DFT results

Task: estimate the SCAN result for NbAg (P4/nmm).
Answer: D(E) averaged from about 0.2 eV below to about 0.2 eV above EF 0.724 states/eV per atom and average Fermi velocity 4.205 10⁵ m/s

Q: What does BLYP give for La2RhPt3Sn4 (No. 115) (at 4 GPa)?
A: The D(E) averaged from about 0.2 eV below to about 0.2 eV above EF is 0.664 states/eV per atom.

Q: What does MS-PBEl give for Ru2PtGa3 (No. 123)?
A: The D(E) averaged from about 0.2 eV below to about 0.2 eV above EF is 0.418 states/eV per atom.

Task: estimate the PBEsol result for PtSn4 (No. 68).
Answer: D(E) averaged from about 0.2 eV below to about 0.2 eV above EF 0.315 states/eV per atom

Task: estimate the r2SCAN result for Hf2RhCu3 (No. 99).
Answer: D(E) averaged from about 0.2 eV below to about 0.2 eV above EF 0.459 states/eV per atom

Q: What does PBEsol give for LaY2RhPd2Al3 (No. 38) (+3% uniaxial strain along [001], other dimensions held)?
A: The D(E) averaged from about 0.2 eV below to about 0.2 eV above EF is 0.707 states/eV per atom.

Q: What does HSE06 give for Fe3PtNi4 (No. 12) (-3% biaxial strain in the (010) plane)?
A: The D(E) averaged from about 0.2 eV below to about 0.2 eV above EF is 0.253 states/eV per atom, the degree of spin polarisation around EF is -24.72 % and the largest on-site spin moment is 3.365 Bohr magnetons.

Task: estimate the PBEsol result for BaCu2SnGe (I4mm) (-1.2% biaxial strain in the (001) plane).
Answer: D(E) averaged from about 0.2 eV below to about 0.2 eV above EF 0.392 states/eV per atom, E(ε) − E(0) 2.228 meV/atom and average of the two in-plane principal stresses (tension taken as positive) -1.421 GPa

Q: What does PBEsol give for NiPd2Fe (P4/mmm) (+2% biaxial strain in the (001) plane, other dimensions held)?
A: The D(E) averaged from about 0.2 eV below to about 0.2 eV above EF is 0.853 states/eV per atom, the average Fermi velocity is 2.758 10⁵ m/s, the degree of spin polarisation around EF is -65.24 %, the largest on-site spin moment is 3.187 Bohr magnetons, the spin-orbit-induced magnetic anisotropy energy (positive for an easy axis) is -0.043 meV/atom and the magneto-crystalline anisotropy energy (MAE) per volume (positive values favour an easy axis) is -0.512 MJ/m³.

Q: What does r2SCAN give for Mo4GaPbC2 (P-6m2)?
A: The D(E) averaged from about 0.2 eV below to about 0.2 eV above EF is 0.582 states/eV per atom.

Q: What does LDA give for ScAuNiGa (P63mc)?
A: The D(E) averaged from about 0.2 eV below to about 0.2 eV above EF is 0.508 states/eV per atom.

Task: estimate the r2SCAN result for CrB-type niobium monoboride (No. 63) (+2% uniaxial strain along [100], other dimensions held).
Answer: D(E) averaged from about 0.2 eV below to about 0.2 eV above EF 0.233 states/eV per atom, average Fermi velocity 5.933 10⁵ m/s, E(ε) − E(0) 6.710 meV/atom and σ_uniaxial (tensile > 0) 9.349 GPa

Q: What does LDA (VWN) give for LuYMg6 (P4/mmm) (on the lattice of LuYIn6) (remark: doubtful)?
A: The D(E) averaged from about 0.2 eV below to about 0.2 eV above EF is 0.891 states/eV per atom.

Task: estimate the PBEsol result for AuPd2InSn4 (P-3m1).
Answer: D(E) averaged from about 0.2 eV below to about 0.2 eV above EF 0.388 states/eV per atom

Q: What does WC give for CoNi5Ir (No. 107)?
A: The D(E) averaged from about 0.2 eV below to about 0.2 eV above EF is 1.545 states/eV per atom, the degree of spin polarisation around EF is -54.79 % and the largest on-site spin moment is 1.787 Bohr magnetons.

Q: What does MS1 give for AgCu4Mg3Zn (Fmm2)?
A: The D(E) averaged from about 0.2 eV below to about 0.2 eV above EF is 0.282 states/eV per atom.